{"compound": "NiSc7Cl12", "space_group": "R-3", "system": "point defect Zr_Sc (next to 6 Cl), substitution level 1/14", "method": "SOGGA11", "calculated occupied-unoccupied gap [eV]": 0.000}
{"compound": "WTe2 (tungsten ditelluride)", "space_group": "P-6m2", "system": "sheet, layer count 1", "method": "GAM", "ionization potential [eV]": 4.49}
{"compound": "ε-titanium monoxide", "system": "point defect In_Ti (6-fold site), substitution level 1/18", "method": "DFT-PBEsol", "energy of substitution [eV]": 5.39}
{"compound": "SnRh4Sc5", "space_group": "P4/mmm", "method": "N12", "remark": "doubtful: it includes the strain energy of another functional's geometry", "E_f [eV/atom]": -0.88}
{"compound": "TaZrHf2Si2 (110)", "space_group": "Fmm2", "system": "film 8.9 angstroms in thickness", "method": "DFT-PBEsol", "DOS within ~0.2 eV of EF [states/eV per atom]": 0.822}
{"compound": "Sc2S2Se (100)", "space_group": "Immm", "system": "film 14.9 angstroms in thickness", "method": "hybrid DFT (HSE06)", "ionization potential [eV]": 5.67}
{"compound": "Co4LaCa", "space_group": "F-43m", "system": "neutral point defect Ca_La, supercell size: 24 atoms", "method": "DFT-PBEsol", "DOS within ~0.4 eV of EF [states/eV per atom]": 1.329, "spin polarisation in the vicinity of the Fermi level [%]": -53.40, "total spin magnetic moment of the cell [Bohr magnetons]": 14.16, "highest spin magnetic moment among all atomic sites [Bohr magnetons]": 1.078}
{"compound": "MgHN", "space_group": "Ama2", "system": "(110) surface, 7.0 Å film", "method": "PET-OMat-S+D3(BJ) (machine-learned potential)", "surface formation energy [J m⁻²]": 1.29}
{"compound": "UAl3", "space_group": "Pm-3m", "method": "LDA (VWN)", "remark": "not the ground state", "magnetization M [μB per atom]": 0.52}
{"compound": "Ge2Sn3SiC6", "space_group": "P1", "method": "DFT-PBEsol", "E_f [eV/atom]": 0.72}
{"compound": "SnZr3 (111)", "space_group": "Pm-3m", "system": "film 10.2 angstroms in thickness", "method": "hybrid DFT (HSE06)", "remark": "doubtful: it includes the strain energy of another functional's geometry", "surface formation energy [J m⁻²]": 1.49}
{"compound": "TaPt", "space_group": "Pmma", "system": "(100) surface, 16.1 Å film", "method": "v2-sregTM", "E_vac − EF [eV]": 4.91}